{"formula": "oxygen vacancy with incorporated sulfur near the interface of amorphous SiO2 on amorphous InGaZnO4, model 2", "case": "1.3 Å into the amorphous InGaZnO4 from interface 2", "xc": "hybrid DFT (HSE06)", "remark": "one site in one model; a lower structure may be missing; includes a wider rearrangement of the stack; its depth differs with its charge; not checked against measurements", "energy gain on capture of a free S atom (positive if bound) without change of the charge state +2 [eV]": 2.55}